{"formula": "Pt₃Ge (platinum germanide)", "sg": "I4/mcm", "case": "at 9 gigapascals", "xc": "r2SCAN", "remark": "doubtful: the average over energy may be far from the value at the Fermi level itself, and can even change the other way", "density of states within about 0.2 eV of the Fermi level [states/eV per atom]": 0.224}
{"formula": "Ta₂Pd₂GeSi", "sg": "Pmc2₁", "xc": "PBEsol", "density of states within about 0.4 eV of the Fermi level [states/eV per atom]": 0.525}
{"formula": "Cs2MgGe", "sg": "Cmcm", "case": "on the lattice of Cs2MgPb", "xc": "MS2", "remark": "doubtful: the gap is so narrow that the bands may be crossed or inverted", "computed band gap [eV]": 0.07}
{"formula": "intermetallic Np₂Rh₂Al", "sg": "P4/mbm", "xc": "PBEsol", "density of states within about 0.2 eV of the Fermi level [states/eV per atom]": 2.429, "spin polarisation near the Fermi level [%]": 71.40, "shear modulus (Hill average) [GPa]": 29.97, "Young's modulus (Hill average) [GPa]": 83.65, "elastic constant C11 [GPa]": 158.7, "elastic constant C12 [GPa]": 107.6}
{"formula": "Ga₂AlB₂P₅", "sg": "R3m", "case": "under uniaxial strain of -2% in the [0001] direction", "xc": "r2SCAN", "lattice constant a [Å]": 3.619, "lattice constant c [Å]": 43.87, "density [g/cm³]": 3.433, "mean distance to the nearest neighbour [Å]": 2.125, "shortest distance from Ga to its first shell of neighbours [Å]": 2.263, "longest distance from Ga to its first shell of neighbours [Å]": 2.304}
{"formula": "HfMn₂P₂ (hafnium manganese phosphide)", "sg": "I4/mmm", "xc": "HSEsol", "remark": "without LO-TO splitting", "highest zone-center phonon frequency [cm⁻¹]": 490}
{"formula": "intermetallic Nb₃Fe₈Zn", "sg": "P3m1", "xc": "PBEsol", "remark": "not the ground state", "formation energy [eV per atom]": -0.17}
{"formula": "L10 PtFe", "case": "(001) plane strained biaxially by +1.6%", "xc": "optB88-vdW", "remark": "not the ground state", "computed band gap [eV]": 0.00}
{"formula": "C₂₄H₁₆", "sg": "P2₁", "xc": "HSE06+D3(BJ)", "mean electron effective mass [electron masses]": 3.35}
{"formula": "Pb₂CdSnS₄ (lead cadmium tin sulfide)", "sg": "R3̄m", "xc": "r2SCAN", "volume [Å³ per atom]": 24.4}
{"formula": "intermetallic Sc₃Co₂Al₄", "sg": "P6̄", "case": "spin-restricted", "xc": "PBEsol", "density of states within about 0.2 eV of the Fermi level [states/eV per atom]": 0.755, "energy relative to the ferromagnetic start [meV per Co atom]": 12.53}
{"formula": "Cu₂InBTe₄", "sg": "I4̄", "xc": "SevenNet-0 (machine-learned potential)", "bulk modulus [GPa]": 52}